Task: estimate the r²SCAN+rVV10 with HSE06 band edges result for Ca on In's site in zinc-blende InAs in F-43m.
Answer: acceptor level (0/-1) above Ev 0.05 eV and acceptor level (0/-1) below Ec 0.38 eV

Q: What does r²SCAN+rVV10 give for S₆TaTi₂ in P3̄1m, no. 162?
A: The dNN(Ti–S) is 2.43 angstrom and the dNN(Ta–S) is 2.44 angstrom.

Q: What does DFT (r2SCAN) give for the Ag_Te–Te_Ag double antisite in Ag₂S₆TeV₃ in Pm, no. 6 (charge: 0)?
A: The energy cost of swapping two nearby atoms is 1.11 eV.

Task: estimate the hybrid DFT (HSE06) result for a Mn dopant on a Sn site in CN₂OSn₂ in Pccn, no. 56.
Answer: acceptor level (0/-1) above Ev 1.80 eV and acceptor level (0/-1) below Ec 0.19 eV

Q: What does DFT (r2SCAN) give for the (001) surface of SrRh2B2N in I4/mmm (ending in B over 2 Rh and, on the other side, ending in SrN over B)?
A: The mean surface energy γ is 1.46 J m-2 and the average of the principal surface stresses (mean of both faces, tension positive) is 1.1 N/m.

Q: What does DFT (r2SCAN) give for AsCu₃O₄(331) surface in P4̄3m, no. 215 (2 Cu (out of Cu₃As) termination above O and O)?
A: The WF is 5.00 eV.

Task: estimate the r²SCAN+rVV10 with HSE06 band edges result for a Se vacancy defect in Cl₂Hg₃Se₂ in I2₁3, no. 199 (in the growth that favours it most) (remark: further charges may be stable).
Answer: defect formation energy with EF halfway between the VBM and CBM 0.90 eV

Q: What does r²SCAN+rVV10 with HSE06 band edges give for As on In's site in In7AlAs8 in F-43m (site 4a at 0 0 0, in the growth that favours it most) (remark: further charges may be stable)?
A: The ΔEf(q = +1) with the Fermi energy at the VBM is 0.65 eV and the ΔEf(q = 0) with the Fermi energy at the VBM is 1.26 eV.

Q: What does hybrid DFT (HSE06) give for the (100) surface of FeC6H2O4N2·2H2O in P-1 (ending in H (out of H2O) over HO (out of H2O) and O, from the bulk band edges)?
A: The CBM depth below vacuum is 3.78 eV.

Q: What does hybrid DFT (HSE06) give for F interstitial migration in InP in F4̄3m, no. 216 (zinc-blende, singly negative)?
A: The three-dimensional migration energy is 1.05 eV.

Q: What does DD-RSH-CAM give for a Ba vacancy defect in Ba₂BiInS₅ in Cmc2₁, no. 36 (site 4a at 0 0.13 0.37) (remark: further charges may be stable)?
A: The transition level (+4/+2) above Ev is 0.00 eV, the transition level (+4/+2) below Ec is 2.60 eV, the transition level (+2/-2) above Ev is 1.01 eV and the transition level (+2/-2) below Ec is 1.59 eV.

Q: What does DFT (r2SCAN) give for NbO₅Ta(302̄) surface in P2₁/c, no. 14 (half a layer of O termination above half a layer of O and NbO, from the bulk band edges)?
A: The CBM depth below vacuum is 5.19 eV.